We ran DFT-PBEsol on Zr-substituted wurtzite GaN (cation-site fraction 18.8%) with compensating cation vacancies (cation-site fraction 6.25%) (fully relaxed Ga₃₆Zr₉N₄₈ supercell, one special quasi-random structure) (remark: not checked against measurements) and found that its v_L along c at constant D is 6.93 km/s.